{"formula": "SnCd₂Se₃", "sg": "#164", "case": "neutral antisite selenium on the tin sublattice, simulation box of 24 atoms", "xc": "DFT (PBE)", "mean density of states in a window of roughly ±0.4 eV centred on E_F [states/eV per atom]": 0.121}
{"formula": "SiGe", "sg": "Pmma", "xc": "GFN1-xTB (tight binding)", "average volume per atom [Å^3/atom]": 23.1}
{"formula": "CuZrSi₂", "sg": "#129", "case": "(100) slab, film thickness 5.5 Å", "xc": "DFT (PBEsol)", "calculated VBM–CBM gap [eV]": 0.00}
{"formula": "AlGaLi₂O₄", "sg": "#12", "case": "(010) slab, film thickness 7.2 Å", "xc": "PBEsol+D3(BJ)", "E_vac − E_CBM [eV]": 3.31}
{"formula": "ZnMgO₂", "sg": "#65", "case": "(010) slab, film thickness 11.8 Å", "xc": "DFT (PBE)", "γ_surf [J m-2]": 3.05}
{"formula": "ZnSnSe₂", "sg": "#160", "xc": "r2SCAN+D3(BJ)", "remark": "doubtful: it includes the strain energy of another functional's geometry", "enthalpy of formation [eV/atom]": -0.49}
{"formula": "Al₃Ga₅InSb₃As₆", "sg": "#157", "xc": "PET-OMAD-S (machine-learned potential)", "enthalpy of formation [eV/atom]": -0.24}
{"formula": "Th2N2Se", "sg": "I4/mmm", "xc": "DFT (PBEsol)", "lattice parameter along the a axis [Å]": 3.977, "unit cell dimension c [Å]": 12.53}
{"formula": "ZnCd5S6", "sg": "P31m", "xc": "DFT (PBEsol)", "remark": "doubtful: it includes the strain energy of another functional's geometry", "enthalpy of formation [eV/atom]": -0.66}
{"formula": "In2GaP2As", "sg": "P3m1", "case": "Hg substituting for In (site 4 of 4), 1 in 12", "xc": "DFT (PBEsol)", "calculated energy of the lowest unoccupied state relative to the highest occupied state [eV]": 0.000}
{"formula": "BaZnOS", "sg": "Cmcm", "case": "(100) surface, 5.9 Å film", "xc": "DFT (PBEsol)", "E_vac − E_CBM [eV]": 2.62}
{"formula": "Ni₂Co", "sg": "#164", "case": "(0001) slab, film thickness 12.0 Å", "xc": "vdW-DF", "mean density of states in a window of roughly ±0.2 eV centred on E_F [states/eV per atom]": 1.269, "spin polarization ratio near the Fermi energy [%]": -75.75, "maximum local spin moment [Bohr magnetons]": 1.690}
{"formula": "GdErV2O8", "sg": "I-4m2", "xc": "PET-OMat-S (machine-learned potential)", "B_0 [GPa]": 125}
{"formula": "YF₃ (yttrium trifluoride)", "sg": "#62", "case": "(010) slab, film thickness 3.5 Å", "xc": "DFT (PBE)", "mean NN distance [Å]": 2.198, "distance between the top and bottom atomic planes of the slab [Å]": 2.624, "minimum atomic pair distance r_min [Å]": 2.192}
{"formula": "Co₂TaZr₂Si₃", "sg": "#36", "case": "neutral tantalum vacancy, 48-atom simulation cell, with respect to the elemental phases", "xc": "r2SCAN+rVV10", "remark": "doubtful: it includes the strain energy of another functional's geometry", "formation energy [eV]": 3.47}
{"formula": "WTi", "sg": "#11", "case": "(001) slab, film thickness 20.5 Å", "xc": "DFT (PBEsol)", "vacuum work function [eV]": 3.47}
{"formula": "Si5C3", "sg": "P-43m", "xc": "MEAM (force field)", "VRH shear modulus G [GPa]": 85.48, "VRH-averaged elastic modulus E [GPa]": 215.5, "mixing energy relative to Si and C in the Fd3̄m structure [meV atom⁻¹]": 50.33, "Poisson's ratio ν_H in the Hill approximation": 0.261, "Vickers hardness H_V from an empirical formula [GPa]": 12.91, "longitudinal sound velocity v_l (polycrystalline) [km s⁻¹]": 9.607}
{"formula": "HfZrBr8", "sg": "P2", "xc": "PBE0@PBE", "calculated widest band gap in the vicinity of the Fermi level [eV]": 4.979, "calculated energy of the lowest unoccupied state relative to the highest occupied state [eV]": 4.979}
{"formula": "Fe₂Si (diiron silicide)", "sg": "#139", "xc": "WC", "mean density of states in a window of roughly ±0.2 eV centred on E_F [states/eV per atom]": 0.781, "mean carrier speed at the Fermi energy [10⁵ m/s]": 2.812, "spin polarization ratio near the Fermi energy [%]": 31.95, "maximum local spin moment [Bohr magnetons]": 1.127}
{"formula": "LaYNb2O8", "sg": "P2", "xc": "SevenNet-l3i5 (machine-learned potential)", "average volume per atom [Å^3/atom]": 13.4}
{"formula": "Al2PAs", "sg": "R3m", "case": "neutral Al vacancy (next to 1 As and 3 P), under +1.2% of biaxial strain in the (0001) plane ({111} on the underlying cubic axes), 52-atom cell, from the pure elements", "xc": "SevenNet-0 (machine-learned potential)", "formation energy [eV]": 2.96}
{"formula": "Be3CdS3Se", "sg": "R3m", "case": "(11-20) surface, 9.0 Å film", "xc": "r2SCAN meta-GGA", "ionisation energy [eV]": 5.62}
{"formula": "chalcopyrite CuInSe2", "sg": "I-42d", "case": "under +1.5% of biaxial strain in the (001) plane", "experiment": "unstrained CuInSe2 (chalcopyrite, I-42d): a = 5.782 Å", "xc": "DFT (PBEsol)", "lattice parameter along the a axis [Å]": 5.849, "unit cell dimension c [Å]": 11.37}
{"formula": "Sc2S2Se", "sg": "I-4m2", "case": "(100) surface, 11.3 Å film", "xc": "r2SCAN meta-GGA", "calculated VBM–CBM gap [eV]": 0.39}